Calculated properties

Crystal, Symmetry, System, Method, Result, experimental value
monoclinic gallia, -, +2% uniaxial deformation along [010], HSE06@PBE, calculated smallest direct gap 3.567 eV, "unstrained Ga2O3 (β, C2/m): smallest direct gap = 4.9 eV (ARPES)"
Ge4SSe2Te, Pm, -1% uniaxial deformation along [010], rev-vdW-DF2, lattice constant a 4.492 Å; lattice constant b 3.884 Å; lattice constant c 11.10 Å; density 5.214 g/cm³; mean distance to the nearest neighbour 2.557 Å; shortest distance from Se to its first shell of neighbours 2.578 Å, -